Calculated properties

gaseous RuBr3, name: ruthenium tribromide / binary-encounter-Bethe (BEB) theory on Hartree-Fock orbitals with an ωB97M-V threshold (remark: not checked against measurements) / electron-impact ionization rate coefficient (Maxwellian electrons, kT = 2 eV): 3.9e-16 m³/s / electron-impact ionization rate coefficient (Maxwellian electrons, kT = 3 eV): 3.4e-15 m³/s / electron-impact ionization rate coefficient (Maxwellian electrons, kT = 5 eV): 2.3e-14 m³/s
gaseous CoH(CO)3, name: tricarbonylhydridocobalt / binary-encounter-Bethe (BEB) theory on G0W0 levels//ωB97X-D3(BJ) (remark: not checked against measurements) / electron-impact ionization rate coefficient (Maxwellian electrons, kT = 2 eV): 4.4e-16 m³/s / electron-impact ionization rate coefficient (Maxwellian electrons, kT = 3 eV): 2.7e-15 m³/s / electron-impact ionization rate coefficient (Maxwellian electrons, kT = 5 eV): 1.6e-14 m³/s / electron-impact ionization rate coefficient (Maxwellian electrons, kT = 10 eV): 8e-14 m³/s
gaseous MoOCl(NMe2), name: chloro(dimethylamido)oxomolybdenum / binary-encounter-Bethe (BEB) theory on G0W0 levels//ωB97X-D3(BJ) (remark: not checked against measurements; a ground state's spin is unsure) / electron-impact ionization rate coefficient (Maxwellian electrons, kT = 2 eV): 5.9e-16 m³/s / electron-impact ionization rate coefficient (Maxwellian electrons, kT = 3 eV): 4.3e-15 m³/s / electron-impact ionization rate coefficient (Maxwellian electrons, kT = 5 eV): 2.6e-14 m³/s / electron-impact ionization rate coefficient (Maxwellian electrons, kT = 10 eV): 1.3e-13 m³/s
gaseous NbO2(OH), name: hydroxodioxoniobium / binary-encounter-Bethe (BEB) theory on G0W0 levels//ωB97X-D3(BJ) (remark: not checked against measurements) / electron-impact ionization rate coefficient (Maxwellian electrons, kT = 2 eV): 1.7e-16 m³/s / electron-impact ionization rate coefficient (Maxwellian electrons, kT = 3 eV): 1.6e-15 m³/s / electron-impact ionization rate coefficient (Maxwellian electrons, kT = 5 eV): 1.2e-14 m³/s / electron-impact ionization rate coefficient (Maxwellian electrons, kT = 10 eV): 6.3e-14 m³/s
gaseous RhF5, name: rhodium pentafluoride / binary-encounter-Bethe (BEB) theory on G0W0 levels//ωB97X-D3(BJ) (remark: not checked against measurements) / electron-impact ionization rate coefficient (Maxwellian electrons, kT = 2 eV): 3e-17 m³/s / electron-impact ionization rate coefficient (Maxwellian electrons, kT = 3 eV): 5e-16 m³/s / electron-impact ionization rate coefficient (Maxwellian electrons, kT = 5 eV): 5.6e-15 m³/s / electron-impact ionization rate coefficient (Maxwellian electrons, kT = 10 eV): 4.4e-14 m³/s
gaseous Zn(OiPr), name: isopropoxozinc / binary-encounter-Bethe (BEB) theory on G0W0 levels//ωB97X-D3(BJ) (remark: not checked against measurements) / electron-impact ionization rate coefficient (Maxwellian electrons, kT = 2 eV): 4.4e-16 m³/s / electron-impact ionization rate coefficient (Maxwellian electrons, kT = 3 eV): 3.1e-15 m³/s / electron-impact ionization rate coefficient (Maxwellian electrons, kT = 5 eV): 1.9e-14 m³/s / electron-impact ionization rate coefficient (Maxwellian electrons, kT = 10 eV): 9.3e-14 m³/s
gaseous Cr(acac), name: (acetylacetonato)chromium / binary-encounter-Bethe (BEB) theory on G0W0 levels//ωB97X-D3(BJ) (remark: not checked against measurements) / electron-impact ionization rate coefficient (Maxwellian electrons, kT = 2 eV): 1.3e-15 m³/s / electron-impact ionization rate coefficient (Maxwellian electrons, kT = 3 eV): 6.9e-15 m³/s / electron-impact ionization rate coefficient (Maxwellian electrons, kT = 5 eV): 3.4e-14 m³/s / electron-impact ionization rate coefficient (Maxwellian electrons, kT = 10 eV): 1.6e-13 m³/s
gaseous OsOF, name: fluorooxoosmium / binary-encounter-Bethe (BEB) theory on G0W0 levels//ωB97X-D3(BJ) (remark: not checked against measurements) / electron-impact ionization rate coefficient (Maxwellian electrons, kT = 2 eV): 2.9e-16 m³/s / electron-impact ionization rate coefficient (Maxwellian electrons, kT = 3 eV): 2.1e-15 m³/s / electron-impact ionization rate coefficient (Maxwellian electrons, kT = 5 eV): 1.2e-14 m³/s / electron-impact ionization rate coefficient (Maxwellian electrons, kT = 10 eV): 5.9e-14 m³/s
gaseous GaBrI, name: bromoiodogallium / binary-encounter-Bethe (BEB) theory on G0W0 levels//ωB97X-D3(BJ) (remark: not checked against measurements) / electron-impact ionization rate coefficient (Maxwellian electrons, kT = 2 eV): 6.7e-16 m³/s / electron-impact ionization rate coefficient (Maxwellian electrons, kT = 3 eV): 4.8e-15 m³/s / electron-impact ionization rate coefficient (Maxwellian electrons, kT = 5 eV): 2.7e-14 m³/s / electron-impact ionization rate coefficient (Maxwellian electrons, kT = 10 eV): 1.2e-13 m³/s
gaseous Ti(SiMe3)(OMe)3, name: trimethoxo(trimethylsilyl)titanium / binary-encounter-Bethe (BEB) theory on G0W0 levels//ωB97X-D3(BJ) (remark: not checked against measurements) / electron-impact ionization rate coefficient (Maxwellian electrons, kT = 2 eV): 1.1e-15 m³/s / electron-impact ionization rate coefficient (Maxwellian electrons, kT = 3 eV): 7.5e-15 m³/s / electron-impact ionization rate coefficient (Maxwellian electrons, kT = 5 eV): 4.6e-14 m³/s / electron-impact ionization rate coefficient (Maxwellian electrons, kT = 10 eV): 2.3e-13 m³/s
gaseous TiF4(thf), name: tetrafluoro(tetrahydrofuran)titanium / binary-encounter-Bethe (BEB) theory on G0W0 levels//ωB97X-D3(BJ) (remark: not checked against measurements) / electron-impact ionization rate coefficient (Maxwellian electrons, kT = 2 eV): 1.2e-16 m³/s / electron-impact ionization rate coefficient (Maxwellian electrons, kT = 3 eV): 1.6e-15 m³/s / electron-impact ionization rate coefficient (Maxwellian electrons, kT = 5 eV): 1.5e-14 m³/s / electron-impact ionization rate coefficient (Maxwellian electrons, kT = 10 eV): 1e-13 m³/s
gaseous TiF(NMe2), name: (dimethylamido)fluorotitanium / binary-encounter-Bethe (BEB) theory on G0W0 levels//ωB97X-D3(BJ) (remark: not checked against measurements) / electron-impact ionization rate coefficient (Maxwellian electrons, kT = 2 eV): 8.1e-16 m³/s / electron-impact ionization rate coefficient (Maxwellian electrons, kT = 3 eV): 4.4e-15 m³/s / electron-impact ionization rate coefficient (Maxwellian electrons, kT = 5 eV): 2.2e-14 m³/s / electron-impact ionization rate coefficient (Maxwellian electrons, kT = 10 eV): 1e-13 m³/s
gaseous InEt, name: ethylindium / binary-encounter-Bethe (BEB) theory on G0W0 levels//ωB97X-D3(BJ) (remark: not checked against measurements) / electron-impact ionization rate coefficient (Maxwellian electrons, kT = 2 eV): 9.7e-16 m³/s / electron-impact ionization rate coefficient (Maxwellian electrons, kT = 3 eV): 5e-15 m³/s / electron-impact ionization rate coefficient (Maxwellian electrons, kT = 5 eV): 2.3e-14 m³/s / electron-impact ionization rate coefficient (Maxwellian electrons, kT = 10 eV): 9.5e-14 m³/s
gaseous InCl(NMe2)2, name: chlorobis(dimethylamido)indium / binary-encounter-Bethe (BEB) theory on G0W0 levels//ωB97X-D3(BJ) (remark: not checked against measurements) / electron-impact ionization rate coefficient (Maxwellian electrons, kT = 2 eV): 8.5e-16 m³/s / electron-impact ionization rate coefficient (Maxwellian electrons, kT = 3 eV): 5.9e-15 m³/s / electron-impact ionization rate coefficient (Maxwellian electrons, kT = 5 eV): 3.5e-14 m³/s / electron-impact ionization rate coefficient (Maxwellian electrons, kT = 10 eV): 1.8e-13 m³/s
gaseous GaMe2F, name: fluorodimethylgallium / binary-encounter-Bethe (BEB) theory on G0W0 levels//ωB97X-D3(BJ) (remark: not checked against measurements) / electron-impact ionization rate coefficient (Maxwellian electrons, kT = 2 eV): 1.3e-16 m³/s / electron-impact ionization rate coefficient (Maxwellian electrons, kT = 3 eV): 1.3e-15 m³/s / electron-impact ionization rate coefficient (Maxwellian electrons, kT = 5 eV): 1e-14 m³/s / electron-impact ionization rate coefficient (Maxwellian electrons, kT = 10 eV): 6.2e-14 m³/s
gaseous PH2(tBu), name: (tert-butyl)phosphine / binary-encounter-Bethe (BEB) theory on G0W0 levels//ωB97X-D3(BJ) (remark: not checked against measurements) / electron-impact ionization rate coefficient (Maxwellian electrons, kT = 2 eV): 4e-16 m³/s / electron-impact ionization rate coefficient (Maxwellian electrons, kT = 3 eV): 3.3e-15 m³/s / electron-impact ionization rate coefficient (Maxwellian electrons, kT = 5 eV): 2.2e-14 m³/s / electron-impact ionization rate coefficient (Maxwellian electrons, kT = 10 eV): 1.2e-13 m³/s
gaseous SiMe2(NHtBu), name: (tert-butylamido)dimethylsilicon / binary-encounter-Bethe (BEB) theory on G0W0 levels//ωB97X-D3(BJ) (remark: not checked against measurements) / electron-impact ionization rate coefficient (Maxwellian electrons, kT = 2 eV): 1e-15 m³/s / electron-impact ionization rate coefficient (Maxwellian electrons, kT = 3 eV): 6.3e-15 m³/s / electron-impact ionization rate coefficient (Maxwellian electrons, kT = 5 eV): 3.6e-14 m³/s / electron-impact ionization rate coefficient (Maxwellian electrons, kT = 10 eV): 1.8e-13 m³/s
gaseous TiCp(NH2)3, name: triamido(cyclopentadienyl)titanium / binary-encounter-Bethe (BEB) theory on G0W0 levels//ωB97X-D3(BJ) (remark: not checked against measurements) / electron-impact ionization rate coefficient (Maxwellian electrons, kT = 2 eV): 1.2e-15 m³/s / electron-impact ionization rate coefficient (Maxwellian electrons, kT = 3 eV): 7.6e-15 m³/s / electron-impact ionization rate coefficient (Maxwellian electrons, kT = 5 eV): 4.2e-14 m³/s / electron-impact ionization rate coefficient (Maxwellian electrons, kT = 10 eV): 1.9e-13 m³/s
gaseous RuOBr3, name: tribromooxoruthenium / binary-encounter-Bethe (BEB) theory on Hartree-Fock orbitals with an ωB97M-V threshold (remark: not checked against measurements) / electron-impact ionization rate coefficient (Maxwellian electrons, kT = 2 eV): 3.5e-16 m³/s
gaseous Co(CO)2(NO)(NH3), name: amminedicarbonyl(nitrosyl)cobalt / binary-encounter-Bethe (BEB) theory on G0W0 levels//ωB97X-D3(BJ) (remark: not checked against measurements; spin-contaminated) / electron-impact ionization rate coefficient (Maxwellian electrons, kT = 2 eV): 7.4e-16 m³/s / electron-impact ionization rate coefficient (Maxwellian electrons, kT = 3 eV): 4.2e-15 m³/s / electron-impact ionization rate coefficient (Maxwellian electrons, kT = 5 eV): 2.2e-14 m³/s / electron-impact ionization rate coefficient (Maxwellian electrons, kT = 10 eV): 1.1e-13 m³/s
gaseous MgH(NHMe), name: hydrido(methylamido)magnesium / binary-encounter-Bethe (BEB) theory on G0W0 levels//ωB97X-D3(BJ) (remark: not checked against measurements) / electron-impact ionization rate coefficient (Maxwellian electrons, kT = 2 eV): 5.2e-16 m³/s / electron-impact ionization rate coefficient (Maxwellian electrons, kT = 3 eV): 3.4e-15 m³/s / electron-impact ionization rate coefficient (Maxwellian electrons, kT = 5 eV): 1.8e-14 m³/s / electron-impact ionization rate coefficient (Maxwellian electrons, kT = 10 eV): 7.9e-14 m³/s
gaseous Zn(NH2)2, name: diamidozinc / binary-encounter-Bethe (BEB) theory on G0W0 levels//ωB97X-D3(BJ) (remark: not checked against measurements) / electron-impact ionization rate coefficient (Maxwellian electrons, kT = 2 eV): 3.1e-16 m³/s / electron-impact ionization rate coefficient (Maxwellian electrons, kT = 3 eV): 2.1e-15 m³/s / electron-impact ionization rate coefficient (Maxwellian electrons, kT = 5 eV): 1.2e-14 m³/s / electron-impact ionization rate coefficient (Maxwellian electrons, kT = 10 eV): 5.8e-14 m³/s
gaseous SiF2(SMe), name: difluoro(methanethiolato)silicon / binary-encounter-Bethe (BEB) theory on G0W0 levels//ωB97X-D3(BJ) (remark: not checked against measurements) / electron-impact ionization rate coefficient (Maxwellian electrons, kT = 2 eV): 2.9e-16 m³/s / electron-impact ionization rate coefficient (Maxwellian electrons, kT = 3 eV): 2.2e-15 m³/s / electron-impact ionization rate coefficient (Maxwellian electrons, kT = 5 eV): 1.4e-14 m³/s / electron-impact ionization rate coefficient (Maxwellian electrons, kT = 10 eV): 7.5e-14 m³/s
gaseous Zn(acac), name: (acetylacetonato)zinc / binary-encounter-Bethe (BEB) theory on G0W0 levels//ωB97X-D3(BJ) (remark: not checked against measurements) / electron-impact ionization rate coefficient (Maxwellian electrons, kT = 2 eV): 7.6e-16 m³/s / electron-impact ionization rate coefficient (Maxwellian electrons, kT = 3 eV): 4.6e-15 m³/s / electron-impact ionization rate coefficient (Maxwellian electrons, kT = 5 eV): 2.5e-14 m³/s / electron-impact ionization rate coefficient (Maxwellian electrons, kT = 10 eV): 1.2e-13 m³/s